First-principles data

compound; space group; method; remark; result
KCu3Te2; C2/m; HSE06 hybrid DFT; -; theoretical minimum direct band gap 1.13 eV
TlAuI2; No. 141; r2SCAN meta-GGA; -; magnetic moment per atom 0.0 Bohr magnetons per atom
Mn3GaAs; No. 129; DFT (PBE); -; average volume per atom 14 Å³ per atom
CsMgFeF6; No. 74; r²SCAN+U; -; mass per unit volume 3.91 g/cc
SrGe3As2O12; No. 147; HSE06 hybrid DFT; -; "theoretical minimum direct band gap 4.23 eV; mass per unit volume 5.53 g/cc"
K3Ag3F13; No. 2; r2SCAN meta-GGA; the magnetic order is undecided; "highest magnetic moment on any atom 0.39 μ_B; magnetisation μ0M 0.04 T; energetic preference for ferromagnetism over the lowest-lying alternative ordering 0.0 meV per magnetic atom"
PbNiBr6; No. 84; HSE06 hybrid DFT; -; theoretical band gap 1.1 eV
RbLiPr2H6; No. 129; DFT (PBE); -; average volume per atom 16 Å³ per atom